Calculated properties

Formula	Space group	Functional	Result
orthorhombic Tl2AgCuCl5	Cmc2_1	r2SCAN+U+rVV10	Tl 6s contribution to N(EF) in states per eV per Tl atom 0.40; Tl 6p contribution to N(EF) in states per eV per Tl atom 0.033; Ag 4d contribution to N(EF) in states per eV per Ag atom 0.90; Cu 3d contribution to N(EF) in states per eV per Cu atom 0.59; Cl 3p contribution to N(EF) in states per eV per Cl atom 0.48
hexagonal Mg3Ga3Sn	P6_3/m	DFT-r2SCAN	Ga 4s contribution to N(EF) in states per eV per Ga atom 0.11; Ga 4p contribution to N(EF) in states per eV per Ga atom 0.42; Sn 5s contribution to N(EF) in states per eV per Sn atom 0.049; Sn 5p contribution to N(EF) in states per eV per Sn atom 0.48
monoclinic AgPdBr5	C2/c	r2SCAN+rVV10	Ag 4d contribution to N(EF) in states per eV per Ag atom 0.46; Pd 4d contribution to N(EF) in states per eV per Pd atom 0.24; Br 4p contribution to N(EF) in states per eV per Br atom 0.37
tetragonal Sc2Ni2Sn	P4/mbm	DFT-r2SCAN	Sc 3d contribution to N(EF) in states per eV per Sc atom 0.82; Ni 3d contribution to N(EF) in states per eV per Ni atom 0.40; Sn 5s contribution to N(EF) in states per eV per Sn atom 0.030; Sn 5p contribution to N(EF) in states per eV per Sn atom 0.33
CsCoAmS3	Cmcm	r2SCAN+rVV10	Co 3d contribution to N(EF) in states per eV per Co atom 0.52; Am 6d contribution to N(EF) in states per eV per Am atom 0.093; Am 5f contribution to N(EF) in states per eV per Am atom 1.30; S 3p contribution to N(EF) in states per eV per S atom 0.12
tetragonal CeScGe	I4/mmm	DFT-r2SCAN	Ce 5d contribution to N(EF) in states per eV per Ce atom 0.50; Ce 4f contribution to N(EF) in states per eV per Ce atom 0.44; Sc 3d contribution to N(EF) in states per eV per Sc atom 1.20; Ge 4s contribution to N(EF) in states per eV per Ge atom 0.008; Ge 4p contribution to N(EF) in states per eV per Ge atom 0.11
rhombohedral Ni3Be2Si2	R3m	DFT-r2SCAN	Ni 3d contribution to N(EF) in states per eV per Ni atom 0.38; Si 3p contribution to N(EF) in states per eV per Si atom 0.25
orthorhombic Ti6NbRu5	Immm	DFT-r2SCAN	Ti 3d contribution to N(EF) in states per eV per Ti atom 0.52; Nb 4d contribution to N(EF) in states per eV per Nb atom 1.69; Ru 4d contribution to N(EF) in states per eV per Ru atom 0.38
monoclinic BiNbSe	C2/m	DFT-r2SCAN	Bi 6s contribution to N(EF) in states per eV per Bi atom 0.056; Bi 6p contribution to N(EF) in states per eV per Bi atom 0.37; Nb 4d contribution to N(EF) in states per eV per Nb atom 0.48; Se 4p contribution to N(EF) in states per eV per Se atom 0.11
YPd6Au2	P42/mnm	DFT-r2SCAN	Y 4d contribution to N(EF) in states per eV per Y atom 0.23; Pd 4d contribution to N(EF) in states per eV per Pd atom 0.36; Au 5d contribution to N(EF) in states per eV per Au atom 0.084
monoclinic Y2Ti4Ga3C3	C2/c	DFT-r2SCAN	Y 4d contribution to N(EF) in states per eV per Y atom 0.40; Ti 3d contribution to N(EF) in states per eV per Ti atom 0.64; Ga 4s contribution to N(EF) in states per eV per Ga atom 0.014; Ga 4p contribution to N(EF) in states per eV per Ga atom 0.15; C 2p contribution to N(EF) in states per eV per C atom 0.060
tetragonal LaPd7Bi2	I4/mmm	DFT-r2SCAN	La 5d contribution to N(EF) in states per eV per La atom 0.38; La 4f contribution to N(EF) in states per eV per La atom 0.024; Pd 4d contribution to N(EF) in states per eV per Pd atom 0.16; Bi 6s contribution to N(EF) in states per eV per Bi atom 0.046; Bi 6p contribution to N(EF) in states per eV per Bi atom 0.49